DFT results

GaAl<sub>7</sub>N<sub>8</sub> (Cm), Sn<sub>Ga</sub> defect, ordered alloy, under the most favorable growth conditions for the defect, Δμ_Sn = 0 eV and Δμ_Ga = -0.27 eV relative to the elemental phases
functional: r2SCAN with HSE06 band edges
remark: not checked against measurements
formation energy E<sub>f</sub> of the defect with charge +1 for a Fermi level at the top of the valence band: -0.67 eV
formation energy E<sub>f</sub> of the defect with charge -1 for a Fermi level at the top of the valence band: 8.43 eV
formation energy E<sub>f</sub> of the defect with charge -2 for a Fermi level at the top of the valence band: 14.21 eV
defect formation enthalpy with the Fermi energy at midgap: 1.94 eV

2H-MoTe<sub>2</sub> (P6<sub>3</sub>/mmc), In<sub>Mo</sub> defect, optimal growth conditions for doping, In at -1.02 eV and Mo at -0.88 eV on a chemical-potential scale where the pure elements are 0
functional: r2SCAN+rVV10 with HSE06 band edges
remark: not converged with the cell's size; not checked against measurements
formation energy E<sub>f</sub> of the defect with charge +1 for a Fermi level at the top of the valence band: 2.81 eV